Calculated properties

LDA run on Rh5Au4 (I4/mmm) finished: average DOS within approximately ±0.4 eV of the Fermi level = 1.546 states/eV per atom
PBEsol run on ordered ZrZnAl1.5In0.5 (#69) finished: average DOS within approximately ±0.4 eV of the Fermi level = 0.261 states/eV per atom, isotropic shear modulus μ (Hill approximation) = 77.17 GPa, Young's modulus (Voigt–Reuss–Hill average) = 187.2 GPa, maximum zone-centre vibrational frequency of the computational cell = 335.9 cm-1, mixing enthalpy with respect to P4/mmm ZrZnAl2 and P4/mmm ZrZnIn2 = 21.83 meV per atom, VRH Poisson's ratio = 0.213
PBEsol run on ordered Ta0.5Nb0.5PtZn4 (#12) finished: average DOS within approximately ±0.4 eV of the Fermi level = 0.562 states/eV per atom
r²SCAN run on GeTi (#11) finished: average DOS within approximately ±0.4 eV of the Fermi level = 0.519 states/eV per atom, maximum zone-centre vibrational frequency of the computational cell = 304.7 cm-1
r²SCAN run on ordered Ta0.5Nb0.5WMo4 (#2) finished: average DOS within approximately ±0.4 eV of the Fermi level = 0.475 states/eV per atom, maximum zone-centre vibrational frequency of the computational cell = 279.1 cm-1, mixing enthalpy with respect to C2/m NbWMo4 and C2/m TaWMo4 = 0.079 meV per atom
r²SCAN run on HfW2TiO8 (Cmmm), on the lattice of HfZr2TiO8 finished: average DOS within approximately ±0.4 eV of the Fermi level = 0.485 states/eV per atom
LDA (VWN) run on PdPtSb2 (#164) finished: average DOS within approximately ±0.4 eV of the Fermi level = 0.501 states/eV per atom
PBEsol run on ordered ScZr0.5Ti0.5In (#164) finished: average DOS within approximately ±0.4 eV of the Fermi level = 1.056 states/eV per atom, spin polarisation near the Fermi level = 7.78 %, maximum zone-centre vibrational frequency of the computational cell = 234.1 cm-1, largest local magnetic moment (spin contribution) = 1.257 μB, mixing enthalpy with respect to P63/mmc ScZrIn and P63/mmc ScTiIn = -1.887 meV per atom
optB88-vdW run on Al3In3N5Sb (#8) finished: average DOS within approximately ±0.4 eV of the Fermi level = 0.114 states/eV per atom
r²SCAN run on V3MoCu4Al4 (I4mm) finished: average DOS within approximately ±0.4 eV of the Fermi level = 0.459 states/eV per atom, maximum zone-centre vibrational frequency of the computational cell = 333.9 cm-1, mixing enthalpy with respect to P4/nmm VCuAl and P4/nmm MoCuAl = -5.803 meV per atom
PBEsol run on antiperovskite CInLa3 finished: average DOS within approximately ±0.4 eV of the Fermi level = 0.788 states/eV per atom, maximum zone-centre vibrational frequency of the computational cell = 383.2 cm-1
PBEsol run on SrNi2Ge2 (Fmmm) finished: average DOS within approximately ±0.4 eV of the Fermi level = 0.646 states/eV per atom, maximum zone-centre vibrational frequency of the computational cell = 254.5 cm-1
optB88-vdW run on Nb3SeTe8 (#12) finished: average DOS within approximately ±0.4 eV of the Fermi level = 0.750 states/eV per atom
PBEsol run on Ca8SnGeP2 (I4/mmm) finished: average DOS within approximately ±0.4 eV of the Fermi level = 0.395 states/eV per atom
rev-vdW-DF2 run on Ta3S2 (I4/mmm) finished: average DOS within approximately ±0.4 eV of the Fermi level = 0.539 states/eV per atom
PBEsol run on ordered ZrNbSn0.5Ge0.5 (#63) finished: average DOS within approximately ±0.4 eV of the Fermi level = 0.572 states/eV per atom, isotropic shear modulus μ (Hill approximation) = 54.80 GPa, Young's modulus (Voigt–Reuss–Hill average) = 145.9 GPa, maximum zone-centre vibrational frequency of the computational cell = 272.4 cm-1, VRH Poisson's ratio = 0.331, longitudinal wave velocity of the polycrystalline aggregate = 5.221 km/s
PBEsol run on Nb3W2 (Fmmm) finished: average DOS within approximately ±0.4 eV of the Fermi level = 0.859 states/eV per atom, maximum zone-centre vibrational frequency of the computational cell = 248.0 cm-1
r²SCAN run on CoCuZnAl (Cmm2) finished: average DOS within approximately ±0.4 eV of the Fermi level = 0.354 states/eV per atom, spin polarisation near the Fermi level = -4.09 %, maximum zone-centre vibrational frequency of the computational cell = 344.4 cm-1, largest local magnetic moment (spin contribution) = 0.898 μB
PBEsol run on InRh (#166) finished: average DOS within approximately ±0.4 eV of the Fermi level = 0.504 states/eV per atom, C11 = 256.6 GPa, C12 = 154.0 GPa, C13 = 114.8 GPa, C33 = 296.0 GPa, C44 = 15.96 GPa
HSE06 run on BaCa3Zn4Ge4 (C2/m), -2.4% uniaxial strain along [001], other dimensions held finished: average DOS within approximately ±0.4 eV of the Fermi level = 0.138 states/eV per atom, energy difference ΔE with respect to the unstrained lattice = 6.087 meV per atom, σ (uniaxial, tension positive) = -3.506 GPa
r²SCAN run on Pt3Ti8Zn (#12) finished: average DOS within approximately ±0.4 eV of the Fermi level = 0.677 states/eV per atom, maximum zone-centre vibrational frequency of the computational cell = 328.3 cm-1, mixing enthalpy with respect to I4/mmm Ti2Pt and I4/mmm Ti2Zn = -0.700 meV per atom
r2SCAN-L run on Co2FeTa2V (#12) finished: average DOS within approximately ±0.4 eV of the Fermi level = 1.140 states/eV per atom
r²SCAN run on ordered BaPtZn0.25Cd0.75 (#44) finished: average DOS within approximately ±0.4 eV of the Fermi level = 0.434 states/eV per atom, maximum zone-centre vibrational frequency of the computational cell = 161.4 cm-1, mixing enthalpy with respect to P63/mmc BaPtZn and P63/mmc BaPtCd = 4.782 meV per atom
LDA run on CGeLaSiW2 (#99) finished: average DOS within approximately ±0.4 eV of the Fermi level = 0.436 states/eV per atom
rev-vdW-DF2 run on CuAgBr2Cl2 (C2) (remark: not the ground state) finished: average DOS within approximately ±0.4 eV of the Fermi level = 0.663 states/eV per atom, largest local magnetic moment (spin contribution) = 0.000 μB
GFN1-xTB (tight binding) run on B5N3P2 (#8) (remark: doubtful) finished: average DOS within approximately ±0.4 eV of the Fermi level = 0.126 states/eV per atom
LDA run on Ti2CoNi3Al6 (I4mm) finished: average DOS within approximately ±0.4 eV of the Fermi level = 0.643 states/eV per atom
r2SCAN+SOC run on BaHfP2 (#12) finished: average DOS within approximately ±0.4 eV of the Fermi level = 0.149 states/eV per atom
SOGGA run on CNTaTi (#157) finished: average DOS within approximately ±0.4 eV of the Fermi level = 0.427 states/eV per atom
r²SCAN run on CCrN2Nb2 (#71), -1.5% biaxial strain in the (010) plane finished: average DOS within approximately ±0.4 eV of the Fermi level = 0.396 states/eV per atom, maximum zone-centre vibrational frequency of the computational cell = 762.4 cm-1, largest local magnetic moment (spin contribution) = 2.414 μB, average in-plane stress (σxx + σyy)/2 (tensile > 0) = -10.23 GPa
TASK run on AlCTa2 (#8) finished: average DOS within approximately ±0.4 eV of the Fermi level = 0.266 states/eV per atom
PBEsol+SOC run on TaPt3 (Fmmm) finished: average DOS within approximately ±0.4 eV of the Fermi level = 0.462 states/eV per atom